crystal & space group & method & theoretical bandgap [eV] \\
\hline
VZr$_{5}$ & C2/m & HSE06 hybrid DFT & 0.00 \\